{"compound": "NbNiSi", "space_group": "F-43m, cubic", "method": "LDA", "formation energy from the elements [eV atom⁻¹]": -0.45}